DFT results

[MACE-MPA-0 (machine-learned potential)] tetragonal NbNi₁₄Zn [P4/mmm, No. 123], point defect Zn_Ni× (site 3 of 5), 32-atom cell, from the pure elements: defect formation energy = -0.4 eV
[r2SCAN] monoclinic Pb₂ZrTiO₆ [Cm, No. 8], point defect V_Pb× (5-fold site), 40-atom cell, from the pure elements: defect formation energy = 4.6 eV
[r2SCAN] tetragonal Ti₃MoRu₂ [P4/mmm, No. 123]: calculated bandgap energy = 0.0 eV
[HSE12s] hexagonal Ti₂Sn [P6₃/mmc, No. 194] (remark: doubtful: the average over energy may be far from the value at the Fermi level itself, and can even change the other way): mean density of states in a window of roughly ±0.4 eV centred on E_F = 0.472 states/eV per atom
[PBEsol] tetragonal Bi₂O₂Te [I4/mmm, No. 139], point defect Si_Te, 1 in 5: substitutional energy = 2.7 eV
[r2SCAN+rVV10] rhombohedral FePt₂Au [R-3m, No. 166], (11-20) slab, 6.9 Å film: mean density of states in a window of roughly ±0.2 eV centred on E_F = 0.582 states/eV per atom, spin polarisation in the vicinity of the Fermi level = -30.01 %, highest spin moment of any atom = 3.452 Bohr magnetons
[vdW-DF-cx] Ti2TaRu6Al3 [P-3m1], neutral Ti vacancy, 36-atom cell: mean density of states in a window of roughly ±0.4 eV centred on E_F = 0.700 states/eV per atom
[PBEsol] orthorhombic CuInTe₂ [Pmn2₁, No. 31], (100) slab, 6.6 Å film: surface energy per unit area = 0.3 J/m^2